[r2SCAN+rVV10] ordered ZnTe0.8S0.2 (I-4m2, tetragonal): net spin moment = 0.00 μB/atom
[DFT-r2SCAN] LiThSi (I4/mmm, tetragonal): net spin moment = 0.14 μB/atom
[DFT-r2SCAN] NaRuO3 (Im-3, cubic): net spin moment = 0.00 μB/atom
[r2SCAN+rVV10] Na3LaSb2 (I-42d, tetragonal): net spin moment = 0.00 μB/atom
[DFT-r2SCAN] B2AsP (Pna21): net spin moment = 0.00 μB/atom
[DFT-r2SCAN] MnPd2 (Pnma): net spin moment = 0.00 μB/atom
[r2SCAN+U] Cs3Ni2I7 (I4/mmm): net spin moment = 0.00 μB/atom
[DFT-r2SCAN] UTaN2 (P63/mmc) (remark: the magnetic order is undecided): net spin moment = 0.36 μB/atom
[rev-vdW-DF2] Na2PdS2 (Cmc2_1, orthorhombic): net spin moment = 0.00 μB/atom
[DFT-r2SCAN] LuSeF (P63/mmc): net spin moment = 0.00 μB/atom
[DFT-r2SCAN] CsScV2O7 (R3m, rhombohedral): net spin moment = 0.00 μB/atom
[DFT-r2SCAN] NaGaGe2O6 pyroxene: net spin moment = 0.00 μB/atom
[DFT-PBE] trigonal Mg3Bi2: net spin moment = 0.00 μB/atom
[r2SCAN+D4] CdCl2-type CdBr2 (R-3m, rhombohedral): net spin moment = 0.00 μB/atom
[DFT-r2SCAN] Th2RuSi3 (C222_1, orthorhombic): net spin moment = 0.00 μB/atom
[DFT-PBE] La3Sn5 (Cmcm, orthorhombic): net spin moment = 0.00 μB/atom
[DFT-r2SCAN] Ca2Ag3Zn14 (R3m, rhombohedral): net spin moment = 0.00 μB/atom
[DFT-r2SCAN] PbSnO3 (R-3, rhombohedral): net spin moment = 0.00 μB/atom
[DFT-r2SCAN] NaPF6 (P4_2/mcm, tetragonal): net spin moment = 0.00 μB/atom
[DFT-r2SCAN] HgIn2S4 (I-42m, tetragonal): net spin moment = 0.00 μB/atom
[r2SCAN+D4] ScZr4Cl5 (P-1, triclinic): net spin moment = 0.00 μB/atom
[r2SCAN+rVV10] RbCuGeS3 (P222_1, orthorhombic): net spin moment = 0.00 μB/atom
[HSEsol] CsLiHgCl4 (P2): net spin moment = 0.00 μB/atom
[r2SCAN+U] LaBi3Fe4O12 (R3c): net spin moment = 0.00 μB/atom
[r2SCAN+rVV10] Y7Te8I5 (Cm): net spin moment = 0.00 μB/atom
[DFT-HSE06] Ba2ZnF6 (Fm-3m, cubic): net spin moment = 0.00 μB/atom
[DFT-PBE] TmPtSn (P-62m) (remark: 4f moments left out): net spin moment = 0.00 μB/atom
[r2SCAN+U] VCO3 (R-3c, rhombohedral): net spin moment = 0.60 μB/atom
[DFT-r2SCAN] Y2Hf2O7 (Ama2, orthorhombic): net spin moment = 0.00 μB/atom
[DFT-r2SCAN] Na2NiCoO4 (P2/m) (remark: the magnetic order is undecided): net spin moment = 0.12 μB/atom
[DFT-r2SCAN] SrCa2MoO6 (P2_1/c, monoclinic): net spin moment = 0.00 μB/atom
[r2SCAN+rVV10] NaPt2Be (P6_3/mmc, hexagonal): net spin moment = 0.00 μB/atom